r2SCAN gives CaSc2O4 (Fd-3m) a heat of formation of -3.7 eV per atom.